First-principles data

In substituting for Sr in cubic SrF2 (Fm-3m) (1 in 8) was studied in WC (remark: doubtful: it includes the strain energy of another functional's geometry), where its substitutional energy equals 6.2 eV.

Within r²SCAN, monoclinic Pt3TiSSe7 (Pm, no. 6) is found to have an electronic DOS in a window of about ±0.4 eV centered on the Fermi energy of 0.121 states/eV per atom.